Relaxed structures from a DFT study of S on As's site next to a vacancy of Ga in GaAs (F-43m)

They can include metastable forms, forms that only their symmetry keeps from distorting, and reference structures, such as a clean host or a free molecule. Many lattices were held, and may come from another functional. Learned potentials proposed many of the starting structures, and made any amorphous part.

A supercell with the defect (31 As, 31 Ga and 1 S atoms, net moment 2 μB), relaxed in r2SCAN:
63
Lattice="0 0 -11.3358 11.3362 0 0 0 -11.3362 0" pbc="T T T"
Ga 2.827 -8.519 -11.32
Ga 0.001 -5.661 -11.315
Ga 2.846 -2.829 -11.335
Ga 8.506 -2.816 -11.322
As 1.424 -9.947 -9.891
As 7.093 -9.916 -9.922
As 4.245 -7.066 -9.906
As 9.92 -7.089 -9.9
As 1.416 -4.233 -9.902
As 7.073 -4.249 -9.908
As 4.244 -1.395 -9.918
As 9.953 -1.437 -9.897
Ga 8.535 -11.32 -8.517
Ga 0.012 -8.494 -8.483
Ga 5.672 -8.487 -8.509
Ga 2.859 -5.589 -8.456
Ga 8.519 -5.647 -8.484
Ga 5.639 -2.821 -8.485
Ga 0.112 -2.74 -8.422
Ga 2.761 -0.08 -8.424
As 4.247 -9.923 -7.106
As 9.953 -9.942 -7.062
As 7.084 -7.074 -7.075
As 1.431 -7.05 -7.054
As 9.962 -4.221 -7.068
As 7.096 -1.395 -7.103
As 4.182 -4.115 -7.01
As 1.656 -1.629 -6.875
Ga 0.113 -0.084 -5.762
Ga 2.847 -8.506 -5.676
Ga 8.505 -8.518 -5.684
Ga 5.627 -5.597 -5.729
Ga 8.498 -2.821 -5.683
Ga 5.637 -0.019 -5.672
Ga 11.329 -5.658 -5.611
As 4.177 -1.498 -4.39
As 1.417 -9.937 -4.268
As 4.228 -7.041 -4.272
As 7.069 -4.236 -4.264
As 9.96 -1.435 -4.281
As 7.073 -9.928 -4.25
As 9.899 -7.101 -4.227
S 1.351 -4.322 -4.182
Ga 5.641 -8.483 -2.854
Ga 5.625 -2.771 -2.906
Ga 2.86 -0.049 -2.914
Ga 8.52 -0.018 -2.855
Ga 0.001 -8.524 -2.844
Ga 2.77 -5.664 -2.839
Ga 8.47 -5.656 -2.847
Ga 11.329 -2.893 -2.847
As 4.228 -4.23 -1.462
As 1.431 -1.45 -1.454
As 4.244 -9.932 -1.436
As 9.92 -9.937 -1.414
As 1.398 -7.106 -1.396
As 7.066 -7.085 -1.416
As 9.899 -4.275 -1.4
As 7.084 -1.427 -1.427
Ga 5.672 -11.329 -0.016
Ga 8.504 -8.493 -0.01
Ga 5.641 -5.646 -0.019
Ga 0.013 -0.02 -0.011

A supercell with the defect (31 As, 31 Ga and 1 S atoms, net moment 2 μB), relaxed in HSE06:
63
Lattice="0 0 -11.3358 11.3362 0 0 0 -11.3362 0" pbc="T T T"
Ga 2.821 -8.527 -11.315
Ga 11.324 -5.668 -11.315
Ga 8.507 -2.817 -11.322
As 1.413 -9.947 -9.891
As 7.095 -9.916 -9.919
As 4.243 -7.071 -9.919
As 9.912 -7.088 -9.897
As 7.071 -4.25 -9.909
As 1.404 -4.228 -9.918
As 4.234 -1.378 -9.937
As 9.96 -1.445 -9.887
Ga 8.544 -11.322 -8.516
Ga 0.001 -8.5 -8.48
Ga 5.675 -8.484 -8.512
Ga 2.822 -5.623 -8.495
Ga 8.519 -5.646 -8.477
Ga 5.655 -2.776 -8.522
Ga 0.12 -2.761 -8.404
Ga 2.763 -0.074 -8.425
As 9.962 -9.951 -7.057
As 4.236 -9.902 -7.119
As 7.083 -7.07 -7.074
As 1.418 -7.05 -7.057
As 4.229 -4.18 -7.102
As 9.961 -4.22 -7.061
As 7.102 -1.392 -7.105
As 1.688 -1.628 -6.872
Ga 5.65 -11.32 -5.715
Ga 2.837 -8.501 -5.674
Ga 8.509 -8.521 -5.684
Ga 5.631 -5.621 -5.693
Ga 8.498 -2.825 -5.677
Ga 0.123 -0.098 -5.741
Ga 11.33 -5.657 -5.606
As 1.403 -9.919 -4.27
As 4.218 -7.047 -4.265
As 7.068 -4.236 -4.264
As 4.213 -1.413 -4.339
As 9.961 -1.439 -4.282
As 7.072 -9.928 -4.25
As 9.895 -7.098 -4.226
S 1.36 -4.326 -4.178
Ga 5.642 -8.484 -2.851
Ga 5.624 -2.801 -2.889
Ga 2.828 -0.012 -2.886
Ga 8.521 -0.024 -2.856
Ga 11.324 -8.523 -2.833
Ga 2.76 -5.675 -2.826
Ga 8.465 -5.663 -2.84
Ga 11.331 -2.896 -2.847
As 4.219 -4.235 -1.457
As 1.419 -1.444 -1.454
As 4.244 -9.922 -1.434
As 9.911 -9.94 -1.412
As 1.39 -7.112 -1.39
As 7.065 -7.087 -1.414
As 9.895 -4.276 -1.405
As 7.08 -1.425 -1.435
Ga 5.676 -11.324 -0.018
Ga 8.501 -8.498 -0.003
Ga 5.641 -5.65 -0.018
Ga 2.837 -2.826 -0.003
Ga 0.001 -0.023 -0.002

A supercell with the defect (31 As, 31 Ga and 1 S atoms, net moment 2 μB), relaxed in PBEsol:
63
Lattice="0 0 -11.3358 11.3362 0 0 0 -11.3362 0" pbc="T T T"
Ga 2.831 -8.52 -11.318
Ga -0.001 -5.66 -11.317
Ga 8.505 -2.816 -11.324
As 1.439 -9.96 -9.878
As 7.094 -9.92 -9.918
As 4.248 -7.065 -9.904
As 9.926 -7.094 -9.899
As 7.074 -4.25 -9.91
As 1.419 -4.233 -9.899
As 4.253 -1.402 -9.914
As 9.961 -1.444 -9.889
Ga 8.538 -11.325 -8.514
Ga 0.021 -8.498 -8.481
Ga 5.674 -8.489 -8.507
Ga 8.521 -5.65 -8.489
Ga 2.876 -5.577 -8.45
Ga 5.626 -2.85 -8.47
Ga 0.129 -2.731 -8.405
Ga 2.775 -0.097 -8.406
As 4.254 -9.926 -7.099
As 9.961 -9.948 -7.057
As 7.08 -7.067 -7.074
As 1.438 -7.044 -7.058
As 9.965 -4.219 -7.071
As 7.087 -1.397 -7.104
As 4.114 -4.054 -6.971
As 1.717 -1.675 -6.828
Ga 5.605 -5.569 -5.762
Ga 0.129 -0.098 -5.773
Ga 2.846 -8.505 -5.677
Ga 8.503 -8.516 -5.685
Ga 8.495 -2.819 -5.685
Ga 11.333 -5.656 -5.609
Ga 5.625 -0.034 -5.647
As 4.113 -1.533 -4.447
As 1.418 -9.939 -4.269
As 7.074 -9.927 -4.251
As 4.23 -7.031 -4.282
As 7.055 -4.233 -4.269
As 9.964 -1.431 -4.284
As 9.899 -7.1 -4.227
S 1.356 -4.307 -4.196
Ga 5.637 -8.477 -2.859
Ga 8.462 -5.651 -2.853
Ga 5.605 -2.742 -2.934
Ga 2.876 -0.051 -2.926
Ga 8.521 -0.014 -2.852
Ga -0.001 -8.522 -2.842
Ga 2.768 -5.655 -2.848
Ga 11.333 -2.894 -2.849
As 4.231 -4.221 -1.471
As 1.438 -1.444 -1.46
As 4.247 -9.934 -1.438
As 9.927 -9.939 -1.406
As 1.403 -7.105 -1.396
As 7.067 -7.085 -1.417
As 9.899 -4.275 -1.403
As 7.08 -1.428 -1.434
Ga 5.674 -11.331 -0.015
Ga 8.502 -8.495 -0.008
Ga 5.637 -5.643 -0.025
Ga 2.846 -2.827 0.001
Ga 0.022 -0.023 -0.006

A supercell with the defect (31 As, 31 Ga and 1 S atoms, net moment 2 μB), relaxed in RPBE:
63
Lattice="0 0 -11.3358 11.3362 0 0 0 -11.3362 0" pbc="T T T"
Ga 2.829 -8.523 -11.315
Ga 0 -5.659 -11.316
Ga 2.848 -2.826 -11.334
Ga 8.5 -2.816 -11.326
As 1.439 -9.967 -9.871
As 7.096 -9.916 -9.922
As 4.242 -7.06 -9.899
As 9.928 -7.095 -9.899
As 1.419 -4.232 -9.897
As 7.069 -4.25 -9.905
As 4.254 -1.402 -9.909
As 9.963 -1.445 -9.889
Ga 8.539 -11.321 -8.516
Ga 0.024 -8.497 -8.479
Ga 5.673 -8.49 -8.51
Ga 8.523 -5.647 -8.489
Ga 5.618 -2.855 -8.458
Ga 2.881 -5.563 -8.438
Ga 0.135 -2.724 -8.399
Ga 2.768 -0.112 -8.392
As 4.255 -9.931 -7.1
As 9.962 -9.948 -7.055
As 7.075 -7.061 -7.075
As 1.44 -7.041 -7.059
As 9.967 -4.217 -7.073
As 7.089 -1.394 -7.105
As 4.089 -4.024 -6.935
As 1.734 -1.703 -6.799
Ga 5.598 -5.56 -5.766
Ga 0.136 -0.105 -5.78
Ga 2.847 -8.506 -5.678
Ga 8.498 -8.513 -5.685
Ga 8.495 -2.818 -5.686
Ga 0.003 -5.65 -5.609
Ga 5.617 -0.045 -5.642
As 4.088 -1.569 -4.477
As 1.419 -9.942 -4.27
As 7.069 -9.932 -4.251
As 4.233 -7.03 -4.283
As 7.056 -4.233 -4.269
As 9.967 -1.43 -4.285
As 9.902 -7.096 -4.228
S 1.382 -4.283 -4.22
Ga 5.634 -8.478 -2.859
Ga 8.462 -5.651 -2.852
Ga 2.77 -5.649 -2.854
Ga 0.004 -2.893 -2.854
Ga 5.599 -2.738 -2.944
Ga 2.881 -0.064 -2.939
Ga 8.523 -0.013 -2.856
Ga 0 -8.523 -2.844
As 4.234 -4.22 -1.473
As 1.441 -1.444 -1.461
As 4.241 -9.939 -1.443
As 9.928 -9.94 -1.407
As 1.405 -7.103 -1.399
As 7.065 -7.085 -1.417
As 9.902 -4.273 -1.405
As 7.075 -1.427 -1.441
Ga 5.673 -11.329 -0.015
Ga 8.505 -8.492 -0.012
Ga 5.634 -5.642 -0.024
Ga 0.025 -0.024 -0.007
